Simulation summary

Ga on Si's site next to a vacancy of C in 4H-SiC [P63mc] (4H polytype, charge 0, spin 1/2, on the hexagonal site of Si and the quasi-cubic site of C, about Cs symmetry, nucleus: Si with 3 C at 1.87 to 1.89 Å, with the most spin) was studied in DD-PBE0 on HSE06 geometries, where its Voronoi atomic spin population ρ equals 0.369 electrons. Ti on Hf's site next to a vacancy of O in HfO2 [Pca21] (charge +1, spin 1/2, on the O site with 4 Hf at a mean 2.18 Å, about C1 symmetry, nucleus: Hf with 7 O at 2.03 to 2.26 Å, 3.36 Å from the atom with the most spin) was studied in PBEsol on HSE06 geometries (remark: the electron may be partly the host's own), where its Voronoi atomic spin population ρ equals 0.006 electrons.